Simulation summary

Compound, Space group, Method, net magnetic moment μ [μB per atom]
TiTa₄W₃, No. 47, DFT (PBEsol), 0.0
Hf4SnC3, P63/mmc, DFT (PBEsol), 0.0
Ca2HgSe3, C2/c, r2SCAN+rVV10, 0.0
double perovskite Sr₂CuTeO₆, -, hybrid DFT (HSE06), 0.0
TiMnGe, No. 189, DFT (r2SCAN), 0.9
YMg₃Ni, No. 63, r2SCAN+rVV10, 0.0
HfNbN₂, No. 123, DFT (r2SCAN), 0.0
La₂GaN₃, No. 15, DFT (r2SCAN), 0.0
V₂FeGe, No. 131, DFT (r2SCAN), 0.4
SrCa₁₅Al₂₄O₅₂, No. 160, DFT (r2SCAN), 0.0
BaNi₂Si, No. 59, DFT (r2SCAN), 0.0
BiInSe₃, No. 160, HSE06+D3, 0.0